Simulation summary

| crystal | case | method | remark | result |
|---|---|---|---|---|
| interstitial hydrogen in low-density amorphous InGaZnO4 (4.75 g/cm³) | mean over sites, Fermi level at the conduction band minimum, against ½H2 | hybrid DFT (HSE06) | a learned potential made the glass; not checked against measurements; some of its traps are shallow in r2SCAN, and may ionise in a larger cell | formation energy in charge state -1 0.08 eV |
| cyclo-CH2CH2CH2CHCHCH adsorbed on Co(0001) | - | RPBE//rev-vdW-DF2 | the same calculation in rev-vdW-DF2 missed its lab check | formation energy w.r.t. CH4(g) + H2(g) 6.76 eV |
| SiH3SiHSiH3* on Si-terminated tetragonal MoSi2(112) with O* preadsorbed at 12.1 nm⁻² | 1.24 nm² cell | rev-vdW-DF2 | this method missed its lab check on clean surfaces; the surface itself rearranges; the layer has a lower arrangement that the search missed; may include a further rebuilding of the surface | formation energy w.r.t. SiH4(g) + H2(g) -0.60 eV; change in adsorption energy relative to the clean surface (positive = weaker binding) 0.49 eV |
| surface-bound Al(CH3CH(CH2)CH3)Cl on the (110) facet of Al3Ta terminated by aluminum atoms | - | r2SCAN+rVV10//rev-vdW-DF2 | the same calculation in rev-vdW-DF2 missed its lab check | formation energy ΔE_f with respect to solid aluminum and gaseous CH4, HCl and H2 0.54 eV |
| AlH2(N(CH3)3) adsorbed on Al-terminated γ-TiAl(110) | - | optB88-vdW//rev-vdW-DF2 | the same calculation in rev-vdW-DF2 missed its lab check | formation energy ΔE_f with respect to solid aluminum and gaseous CH4, NH3 and H2 0.88 eV |
| BH on F-precovered Mo(110) (10.7 F/nm²) | 1.12 nm² cell | RPBE//rev-vdW-DF2 | the same calculation in rev-vdW-DF2 missed its lab check on clean surfaces; the layer rearranges into a higher form than its reference, and a lower one may exist; the layer has a lower arrangement that the search missed | formation energy w.r.t. BH3(g) + H2(g) -1.08 eV; change in adsorption energy relative to the clean surface (positive = weaker binding) 0.27 eV |
| CH2C(O)CHC(CH2)O adsorbed on Ru(10-15) | - | RPBE//rev-vdW-DF2 | the same calculation in rev-vdW-DF2 missed its lab check | formation energy taking CH4(g), H2O(g) and H2(g) as reference states 5.92 eV |
| the Cu vacancy on fcc Cu(111) | ideal cut | DFT (PBEsol) | not checked against measurements | E_f (relative to bulk) 0.92 eV |